Calculations on monoclinic CdCuO$_{2}$ in No. 11 with PBE yield a volume of 13.9 Å³ per atom.
Calculations on W3NbSi8 in C2/m with PBEsol yield a volume of 13.7 Å³ per atom.
With r2SCAN, we obtain for orthorhombic TiNbGe$_{4}$ in No. 22 a volume of 16.0 Å³ per atom.
Calculations on trigonal RuNi$_{7}$Si$_{4}$ in No. 164 (at 5 GPa) with PBE yield a volume of 11.0 Å³ per atom.